DFT results

reaction Ru(acac)* + O* → Ru(CH3C(O)CHC(CH2)O)* + OH* on Ru(10-11), acac: acetylacetonate / rev-vdW-DF2 (remark: the barrier may be too low, as DFT didn't follow the whole path) / TS C···H distance (bond cleavage) 1.52 angstrom / H-O bond length in the transition state (forming bond) 1.13 angstrom / abs(ν_imag) at the TS, rigid slab 635 cm^-1 / total net Bader charge of the adsorbed species in the TS geometry -1.23 e / ΔZPE‡ (forward) -0.12 eV